Simulation summary

We ran DFT (r2SCAN) on ThGeSe (space group I4/mmm) (remark: doubtful) and found that its DOS within ~0.2 eV of E_F is 0.145 states/eV per atom.